Computed values

monoclinic InScN<sub>2</sub> (Pm), +3% uniaxial strain along [100] / DFT (PBE) / theoretical band gap 1.41 eV
orthorhombic Zr<sub>3</sub>HfC<sub>2</sub>Ge<sub>2</sub> (Cmm2) / DFT (PBE) / volume 21.1 Å³ per atom
hexagonal AlNb<sub>3</sub>C<sub>2</sub> (P6<sub>3</sub>/mmc) / DFT (LDA) / density of states within about 0.4 eV of the Fermi level 0.288 states/eV per atom
1T-PtSe2 (P-3m1) / rVV10 / density of states within about 0.2 eV of the Fermi level 0.226 states/eV per atom / shear modulus (Hill average) 31.45 GPa / Young's modulus (Hill average) 79.12 GPa / elastic constant C11 159.9 GPa / elastic constant C12 53.13 GPa / elastic constant C13 34.56 GPa